crystal; system; method; remark; result
H-terminated Si(110) (apart from the reaction site); band of the antisymmetric deformation of SiH3 bonded to Si (2 modes per cell) at the reacting site before the step SiH3* → SiH* + H2(g) (at two bonded surface atoms (Si-SiH3 and Si-H)), 1.3 nm² cell; rev-vdW-DF2; -; mean harmonic wavenumber weighted by IR intensity 905 1/cm
amorphous phase of In-Ga-Zn-O with 1:1:2 cation stoichiometry; O atom (bonded to 1 In, 1 Ga and 2 Zn at 1.92 to 2.20 Å), defect-free, quenched sample 2; HSE06 on r²SCAN geometries; "such values missed their lab check; a learned potential made the glass"; C_Q (e²qQ/h) of ¹⁷O 2.30 MHz
hexagonal lanthanum(III) oxide; native O interstitial paired with a H interstitial, charge +1, on the O site with 6 La at 2.73 Å; r2SCAN; -; "Bader atomic charge at a single O site (distance to defect centre: 1.4 Å) -0.76 e; Bader atomic charge at a single O site (distance to defect centre: 1.8 Å) -1.35 e; Bader atomic charge at a single La site (distance to defect centre: 2.0 Å) 2.07 e; Bader atomic charge at a single O site (distance to defect centre: 2.1 Å) -1.38 e; Bader atomic charge at a single La site (distance to defect centre: 2.3 Å) 2.10 e; Bader atomic charge at a single O site (distance to defect centre: 2.8 Å) -0.77 e"
Al(Me-amd)(CH3)2 on the Al/Co-terminated CoAl(110) surface; Me-amd: N,N'-dimethylacetamidinate; rev-vdW-DF2; a bond is so stretched that an adsorbate may be little more than its pieces; "d(Al_ads–Co_surf), shortest 2.42 Å; nearest-neighbor distance from adsorbate Al to surface Al 2.86 Å; d(C_ads–Co_surf), shortest 2.09 Å; d(H_ads–Co_surf), shortest 1.67 Å; d(N_ads–Co_surf), shortest 2.20 Å; longest Al–C bond in the adsorbed species 2.43 Å"